| Formula | Symmetry | Case | Functional | Remark | Hole effective mass (harmonic mean over directions) [m0] | expt. |
|---|---|---|---|---|---|---|
| Sr4ZrHf3O12 | Pmmm, orthorhombic | at a pressure of 2 GPa | DFT-PBEsol | doubtful | 1.206 | - |
| ordered Ga0.5Al1.5O3 | R3, rhombohedral | +1% strain applied along the [0001] axis | PBE+D3(BJ) | - | 1.864 | - |
| Sn6SSe5 | Amm2, orthorhombic | - | rev-vdW-DF2 | doubtful: the gap is so narrow that the bands may be inverted | 0.190 | - |
| α-chromium(III) oxide | - | +2% biaxial strain in (10-10), no Poisson relaxation | DFT-PBEsol | doubtful | 2.482 | - |
| Sc3AlB2N6 | Cm, monoclinic | - | DFT-PBEsol | doubtful | 1.643 | - |
| ScSbSe2Te | R3m, rhombohedral | - | r²SCAN+rVV10 | - | 0.295 | - |
| MnCl3 (manganese trichloride) | R3, rhombohedral | - | rVV10 | doubtful: the gap is so narrow that the bands may be inverted | 4.087 | - |
| monoclinic indium monoselenide | C2/m, monoclinic | - | PBEsol+D3(BJ) | - | 0.269 | InSe (γ, R3m): hole mass 0.17 m_e (along c, photoluminescence) |